DFT results

| Compound | Case | Theory | Remark | Computed second-lowest majority-spin in-gap impurity band, mean energy above the VBM [eV] | Computed onset of the second-lowest majority-spin impurity band in the band gap above the VBM [eV] | Computed upper band edge of the second-lowest majority-spin defect band in the gap, relative to the valence band top [eV] | Filling of the second-lowest majority-spin impurity band in the gap [%] | on-site Tl contribution to the second-lowest majority-channel impurity band in the forbidden gap [%] | Neighbor-atom character around Tl of the second-lowest in-gap impurity band in the majority-spin channel [%] |
|---|---|---|---|---|---|---|---|---|---|
| SiC (polytype 3C, space group F-43m, dopant Tl, C-site dopant occupancy 3.12%, concentration 1.5×10²¹ cm⁻³) | periodic array of neutral dopants, at the undoped r2SCAN lattice, no spin-orbit coupling | HSE06 on r2SCAN geometries | not checked against measurements | 1.89 | 1.70 | 2.06 | 100 | 30 | 24 |